[HSE] TiNbC (P-3m1), P-3m1 order with 25% unlike pairs: calculated band gap = 0.0 eV
[r2SCAN+D3(BJ)] delafossite AgLuO2: calculated band gap = 2.5 eV
[GGA-PBEsol] Ca3Al2In4 (C2/m): calculated band gap = 0.0 eV
[DD-r2SCANH] C13H11Br2N2Sb (Cm): calculated band gap = 4.2 eV